With MACE-MPA-0 (machine-learned potential), we obtain for TiSnO4 in I-4m2 a formation energy from the elements of -2.4 eV/atom. With PBEsol, we obtain for NaO in P42/mmc a formation energy from the elements of -0.7 eV/atom. Measurements on Na2O2 (P-62m) find a formation enthalpy of -510.9 kJ/mol, or -1.324 eV/atom (298 K). With PBE, we obtain for BMnN2 in P-6m2, no. 187 (remark: doubtful: it includes the strain energy of another functional's geometry) a formation energy from the elements of 0.1 eV/atom. With r2SCAN+rVV10, we obtain for HfNbO6Sr2 in P4/mmm, no. 123 a formation energy from the elements of -3.4 eV/atom. With WC, we obtain for GeMnPd in P-62m, no. 189 (spins ferromagnetic) (remark: doubtful: it includes the strain energy of another functional's geometry) a formation energy from the elements of -0.3 eV/atom. With PBE, we obtain for O16Sr2Zr7 in R-3, no. 148 (remark: doubtful: it includes the strain energy of another functional's geometry) a formation energy from the elements of -3.4 eV/atom. With PBEsol, we obtain for HfNbTi2Si4 in Pmmm (remark: doubtful: it includes the strain energy of another functional's geometry) a formation energy from the elements of -0.5 eV/atom. Calculations on CrHfN3W in P3m1, no. 156 with r2SCAN (remark: not the ground state; doubtful: it includes the strain energy of another functional's geometry) yield a formation energy from the elements of -0.9 eV/atom. Calculations on NbTi3Si2Ge2 in Pmmm with PBE yield a formation energy from the elements of -0.4 eV/atom. Calculations on Ga2Na6Zn in C2/m, no. 12 with PBEsol yield a formation energy from the elements of 0.0 eV/atom. With r2SCAN, we obtain for CuNaSe in P4/nmm, no. 129 a formation energy from the elements of -0.7 eV/atom. With PBEsol, we obtain for Al3Ir in C2/m, no. 12 a formation energy from the elements of -0.5 eV/atom.